Calculated properties

Task: estimate the LDA result for MoRu3Si2 [P4/mmm].
Answer: volume 12.8 Å³ per atom

Q: What does PET-OMat-S (machine-learned potential) give for Nd2AuZnSi2 [P-6m2] (at 6 GPa)?
A: The volume is 20.5 Å³ per atom.

Task: estimate the PBEsol result for TiMo2Ir [F-43m].
Answer: volume 14.9 Å³ per atom

Q: What does PET-OMat-S (machine-learned potential) give for MgLa2TlN [P4/mmm]?
A: The volume is 24.2 Å³ per atom.